First-principles data

the surface step Rh(CH2CHCH2)2* + H* → Rh(CH2CHCH2)* + CH3CHCH2* on the (111) face of rhodium was studied in harmonic transition-state theory on RPBE//rev-vdW-DF2 (remark: the saddle is only one stage's, and another may be higher; DFT didn't follow the whole path), where its log10 of the forward rate constant in s⁻¹ at 200 °C, per site at unit coverages equals 4.4, its log10 of the forward rate constant in s⁻¹ at 300 °C, per site at unit coverages equals 5.9, its log10 of the forward rate constant in s⁻¹ at 400 °C, per site at unit coverages equals 7.0 and its log10 of the reverse rate constant in s⁻¹ at 300 °C, per site at unit coverages equals 3.8.